We ran r2SCAN with spin–orbit coupling + Boltzmann transport with a constant mean free path on full-Heusler ScPt2Sn (r2SCAN structure) (remark: the same calculation in r2SCAN missed its lab check; the lattice has imaginary phonons at 295 K in one or more functionals) and found that its normal Hall coefficient at 295 K (low field, negative for n-type conduction) is 0.067 ×10⁻¹⁰ m³/C.
When Ta4AlC3 MAX phase (r2SCAN structure) is calculated with LAK + Boltzmann transport with a constant relaxation time (remark: the same calculation in r2SCAN missed its lab check on Hall coefficients for a constant mean free path), the weak-field ordinary Hall coefficient at 295 K with the magnetic field along the a axis is -7.75 ×10⁻¹⁰ m³/C, the weak-field ordinary Hall constant at 295 K for a c-axis field (positive if hole-like) is -1.48 ×10⁻¹⁰ m³/C and the ordinary R_H at 295 K (low-field limit, directional average, negative if electron-like) is -5.66 ×10⁻¹⁰ m³/C.
When Zr2Ni3Si4 in No. 64 (r2SCAN structure, axes a < c < b) is calculated with LAK + Boltzmann transport with a constant mean free path (remark: the same calculation in r2SCAN missed its lab check; a component's sign depends on the scattering that is assumed; so anisotropic that a polycrystal's value can lie far from the mean), the weak-field ordinary Hall coefficient at 295 K with the magnetic field along the a axis is 8.32 ×10⁻¹⁰ m³/C, the weak-field ordinary Hall coefficient at 295 K with the magnetic field along the b axis is 2.53 ×10⁻¹⁰ m³/C, the weak-field ordinary Hall constant at 295 K for a c-axis field (positive if hole-like) is -0.813 ×10⁻¹⁰ m³/C and the ordinary R_H at 295 K (low-field limit, directional average, negative if electron-like) is 3.35 ×10⁻¹⁰ m³/C.
When TiPt8 in No. 139 (r2SCAN structure) is calculated with r2SCAN with spin–orbit coupling + Boltzmann transport with a constant mean free path (remark: the same calculation in r2SCAN missed its lab check; the mean Hall coefficient's sign depends on the scattering that is assumed), the weak-field ordinary Hall coefficient at 295 K with the magnetic field along the a axis is 0.046 ×10⁻¹⁰ m³/C, the weak-field ordinary Hall constant at 295 K for a c-axis field (positive if hole-like) is -0.495 ×10⁻¹⁰ m³/C and the ordinary R_H at 295 K (low-field limit, directional average, negative if electron-like) is -0.134 ×10⁻¹⁰ m³/C.